TM run on ZrNbW2N4 (space group Pmm2) (remark: doubtful: it includes the strain energy of another functional's geometry) finished: formation energy = -0.85 eV per atom
PET-OMat-S (machine-learned potential) run on GaIn3As2PSb (space group Pm) finished: formation energy = -0.16 eV per atom
PET-OMAD-S (machine-learned potential) run on NbTa2W3 (space group Cmm2) finished: bulk modulus B0 = 220 GPa
DFT (r2SCAN) run on Cr4Mg (space group I4/m) finished: formation energy = 0.57 eV per atom